Computed values

Task: estimate the DFT-LDA result for LiIn2AsS2 [I-4m2].
Answer: formation energy -0.8 eV/atom

Task: estimate the GGA-PBEsol result for LiCu$_{3}$ [Pm$\bar{3}$m, No. 221].
Answer: volume 11 Å³/atom